Li₃CoC₄ in Immm, orthorhombic by SevenNet-0 (machine-learned potential) → Voigt–Reuss–Hill shear modulus 31.52 GPa, VRH Young's modulus 80.56 GPa, Hill-averaged Poisson ratio 0.278, longitudinal sound speed in the polycrystalline material 6.216 km s⁻¹, isotropic aggregate VS 3.448 km s⁻¹, θD from the mean sound velocity 530.6 K
PdPtB in Cm, monoclinic by PET-MAD-S 1.6 (machine-learned potential) → Voigt–Reuss–Hill shear modulus 34.15 GPa, VRH Young's modulus 96.41 GPa, highest phonon frequency at q = 0 for the cell used in the calculation 653.6 cm-1, energy difference ΔE with respect to the Pmn21 ordered configuration 2.511 meV/atom, Hill-averaged Poisson ratio 0.411, longitudinal sound speed in the polycrystalline material 4.126 km s⁻¹
Co7MnNi2 in P3m1 by MACE-MPA-0 (machine-learned potential) → Voigt–Reuss–Hill shear modulus 91.14 GPa, VRH Young's modulus 235.7 GPa, elastic tensor component C11 324.6 GPa, elastic tensor component C12 146.4 GPa, elastic tensor component C13 100.8 GPa, elastic tensor component C33 365.4 GPa
SrLiSeF in P4/nmm, tetragonal by LDA → Voigt–Reuss–Hill shear modulus 35.07 GPa, VRH Young's modulus 86.77 GPa, elastic tensor component C11 116.4 GPa, elastic tensor component C12 22.45 GPa, elastic tensor component C13 37.96 GPa
Ti₂VAu in Ama2, orthorhombic by PET-OMat-S (machine-learned potential) → Voigt–Reuss–Hill shear modulus 68.82 GPa, VRH Young's modulus 177.8 GPa, relative energy E_rel (reference: P42/mmc structure) -7.52 meV/atom, Hill-averaged Poisson ratio 0.292, longitudinal sound speed in the polycrystalline material 5.111 km s⁻¹, isotropic aggregate VS 2.771 km s⁻¹
GaIn₃AlN₅ in Imm2, orthorhombic by PBEsol → Voigt–Reuss–Hill shear modulus 69.12 GPa, VRH Young's modulus 180.7 GPa, Hill-averaged Poisson ratio 0.307, theoretical Vickers hardness (Hv, empirical model) 10.44 GPa, longitudinal sound speed in the polycrystalline material 6.287 km s⁻¹